DFT results

HSE06+D3(BJ) run on Na6SbBi (P-6m2), (11-20) surface, 13.6 Å film finished: ionization potential (IP) = 3.78 eV